DFT results

C on O's site in a stack of monoclinic HfO2(010) between TiN(001) electrodes with 7.5 more O per nm², 1.0 Å from the electrode's outer plane at interface 1, at a site bonded to 1 Hf + 1 Ti, 9.4×10¹³ per cm² by HSE06 (remark: one site in one model; the defect moves or rebonds away from this site; not checked against measurements) => E_form at the electrode E_F vs. graphite and molecular O2 5.44 eV